- AlN(10-10), with one F on each top Al and one H on each top N, after adsorbing 8.6 HF per nm², 0.93 nm² supercell: r2SCAN+rVV10 (remark: a rebuilt layer, which a real surface needn't reach) mean Bader charge per added hydrogen atom bonded to 1 N 0.42 e, ⟨d(H–N)⟩ for added H bonded to 1 N 1.021 Å
- initially clean m-HfO2(001) with 5.7 HF/nm² adsorbed (rearranged structure), 1.05 nm² supercell: r2SCAN+rVV10 (remark: a rebuilt layer, which a real surface needn't reach) mean Bader charge per added fluorine atom bonded to 2 Hf -0.77 e, ⟨d(F–Hf)⟩ for added F bonded to 2 Hf 2.142 Å
- initially clean amorphous InGaZnO4 with 0.9 O atoms per nm² replaced by S, 1.16 nm² supercell: r2SCAN+rVV10 (remark: one patch of a glass that a learned potential made) mean Bader charge per added sulfur atom bonded to 3 Zn -0.86 e, ⟨d(S–Zn)⟩ for added S bonded to 3 Zn 2.251 Å
- (100)-(2×1) Si0.5Ge0.5 with a single H on each dimer atom, after trading 6.5 H per nm² for Br, 1.23 nm² supercell: r2SCAN+rVV10 (remark: one random arrangement of the alloy) mean Bader charge per added bromine atom bonded to 1 Ge -0.43 e, ⟨d(Br–Ge)⟩ for added Br bonded to 1 Ge 2.314 Å